First-principles data

r²SCAN+D4 predicts that a (100) slab of ferruccite (sodium fluoborate) (3.4 Å film) (remark: doubtful: it includes the strain energy of another functional's geometry) has a surface energy per unit area of 0.23 J m⁻².

r²SCAN+rVV10 predicts that Cd substituting for Bi (Cd$_\text{Bi}$) (site 1 of 2) in Bi$_{2}$MnGeS$_{6}$ in R3, #146 (1 in 6) (remark: not the ground state; doubtful: it includes the strain energy of another functional's geometry) has a substitution energy of -0.21 eV.

r²SCAN+D3(BJ) gives a 2D sheet of Zr$_{2}$Se$_{3}$Te in C2/m, #12 (2 layers) an EA of 5.10 eV.

r²SCAN predicts that Pt$_{4}$YSr$_{4}$ in C2/m, #12 has an average volume per atom of 27.8 Å³ per atom.

r²SCAN+rVV10 gives Mo substituting for Au (Mo$_\text{Au}$) in A15 AuNb$_{3}$ (1 in 8) a substitution energy of -0.12 eV.

AM05 gives AgAu$_{5}$Pd$_{2}$ in Pbam, #55 an average DOS within approximately ±0.4 eV of the Fermi level of 0.379 states/eV per atom.

r²SCAN predicts that Na substituting for Sn (Na$_\text{Sn}$) in SnCu$_{2}$Te$_{3}$ in Cm, #8 (1 in 5) has an average DOS within approximately ±0.4 eV of the Fermi level of 0.342 states/eV per atom.

GGA-PBEsol predicts that the (010) surface of Pb2SnS3 in Pmmn (18.6 Å film) has a calculated minimum direct band gap of 0.964 eV.